DFT results

1. BiOI (Pnma, #62): r2SCAN, of the electrons alone birefringence 0.184, real part of the refractive index 2.652
2. Tl4Ta2S11 (P-1, #2): r2SCAN, of the electrons alone, at long wavelengths birefringence 0.113, real part of the refractive index 2.603
3. elpasolite Cs2LiYCl6 (Fm-3m, #225): r2SCAN, of the electrons alone, at long wavelengths birefringence 0.000, real part of the refractive index 1.693 [experiment: refractive index = 1.81 (at 305 nm)]
4. K2MoSe4 (Pnma, #62): r2SCAN, of the electrons alone, at long wavelengths birefringence 0.241, real part of the refractive index 2.410
5. LiSrN (P4/nmm, #129): r2SCAN, of the electrons alone, at long wavelengths birefringence 0.130, real part of the refractive index 2.513
6. LiSrP (Pnma, #62): r2SCAN, of the electrons alone birefringence 0.042, real part of the refractive index 2.660
7. AgBSe2 (I-42d): r2SCAN, of the electrons alone, at long wavelengths birefringence 0.144, real part of the refractive index 2.848
8. LaCuOS (P4/nmm): r2SCAN, of the electrons alone birefringence 0.200, real part of the refractive index 2.589
9. CsHfIO6 (Imma, #74): r2SCAN, of the electrons alone, at long wavelengths birefringence 0.093, real part of the refractive index 1.937
10. NaAuSe (Cmcm, #63): r2SCAN, of the electrons alone, at long wavelengths birefringence 0.585
11. ordered TaPtGa0.5Al0.5 (P-4m2, #115): HSE06, of the electrons alone, at long wavelengths birefringence 0.007, real part of the refractive index 4.150
12. Sn2SiS4 (P21, #4): r2SCAN, of the electrons alone, at long wavelengths birefringence 0.233, real part of the refractive index 2.735